DFT results

Task: estimate the r2SCAN result for AgInI2 (I4/mcm, No. 140).
Answer: net moment 0.0 μB/atom

Task: estimate the r2SCAN result for kyanite-type Al2GeO5.
Answer: net moment 0.0 μB/atom